CCSD(T)//ωB97X-D3(BJ) predicts that the gas-phase dissociative ionization e⁻ + Sn(acac) → Sn + acac⁺ (rearranged) + 2 e⁻ (acac: acetylacetonato) (remark: not checked against measurements; an atom's spin-orbit lowering may be too small) has an E_th (thermochemical, 0 K) of 11.92 eV. GGA-PBEsol predicts that Co_5/TiN(111)-Ti (clean surface, Ti-terminated) (most favorable adsorption geometry found, cluster unreacted with the surface) (remark: the same calculation in r2SCAN+rVV10 missed its lab check; the slab's magnetism may be an artefact) has an E/atom above the bulk metal of 0.38 eV, a cohesive energy per atom of the adsorbed cluster, including its bonding to the surface, vs. free atoms (positive = bound) of 5.44 eV and an energy cost of dividing into two surface-bound clusters with 3 and 2 atoms of 0.73 eV. rev-vdW-DF2 predicts that iPr-amd adsorbed on Si-terminated NiSi2(111) (iPr-amd: N,N'-diisopropylacetamidinate) has a net charge of the adsorbed species by Bader analysis of -0.87 e, a work function shift on adsorption at 1 adsorbate per 1.54 nm² of -1.12 eV and a highest harmonic wavenumber of the adsorbate of 3124 1/cm. r2SCAN+rVV10 predicts that Hf(NMe2)4 adsorbed on β-Si3N4(0001) with 6.0 F and 6.0 NH per nm² (coverage 0.67 per nm², intact) has a d_min(Hf_ads···F_surf), nonbonded of 3.75 Å and a largest change in Hf-N bond length on adsorption of 0.016 Å. transition-state theory on r2SCAN+rVV10 gives the reaction [C2H3O2]* + Ru(EtCp)2 → EtCp* + [C2H3O2]Ru(EtCp) (Ru(EtCp)2 = bis(ethylcyclopentadienyl)ruthenium) at a full inhibitor layer of acetic acid (bound by AcOH + OH* → C2H3O2* + H2O; 3.4 per nm²) on OH-terminated amorphous SiO2 (4.1 OH nm⁻²) (10 Pa gas pressure, 1.45 nm² cell) (remark: not checked against measurements; from a constrained structure, not a true saddle; one patch of a glass that a learned potential made; the slab has a lower form; with estimated vibrations) a log10 of the net turnover frequency in s⁻¹ at 150 °C, neglecting competing reactions of -32.7, a log10 of the net turnover frequency in s⁻¹ at 250 °C, neglecting competing reactions of -26.9 and a log10 of the net turnover frequency in s⁻¹ at 350 °C, neglecting competing reactions of -23.1. HSE predicts that the dangling orbital on indium coordinated by two P and one O in the vicinity of the interface that Al2O3 forms with the In-terminated (001) surface of InP (0.4 Å into the InP from interface 2, the lower cation-terminated (001) face of InP against Al2O3, total charge 0, reaction: among the atoms of In• + HF, a step that breaks In-O, In-O, Al-O and O-H and forms In-O, In-O, In-O and O-H) (remark: one path at one site in one model; a more direct path may be much lower; not checked against measurements) has a transition-state energy relative to the isolated neutral dangling bond and gas-phase HF of 0.60 eV. r2SCAN ΔSCF on r2SCAN+rVV10 geometries predicts that a surface Al atom (bonded to 6 Ni and 4 Al, and to Cl of the adsorbate; level with the adsorbate-free surface's top heavy atom; one of 2 alike) beside reacted SOCl2 (split into OS (on Al and Ni) and 2 × Cl (on Al and Ni)) on pristine NiAl (110) facet (surface coverage 1.08 nm⁻²) (remark: its lab check passed, but had no case like this; other products may be lower) has an Al 2p3/2 CLS relative to the substrate component of 0.16 eV, an Al 2p3/2 initial-state shift vs. the substrate line of 0.43 eV and a relaxation contribution to the Al 2p3/2 chemical shift with respect to the substrate peak of -0.27 eV. r2SCAN+rVV10 gives Ta in place of Li at the 180° domain wall on (11-20) in R3c LiNbO3 (the Y wall, charge +4, defect at (0.25, 0.25, 0.25) of the non-polar parent's rhombohedral cell, one defect per 82 Å² of wall) (remark: not checked against measurements; a deeper place may be missing; uncorrected for its images' field, which can attract the wall) a trapping energy of the defect at the domain wall, positive if attractive of 0.075 eV.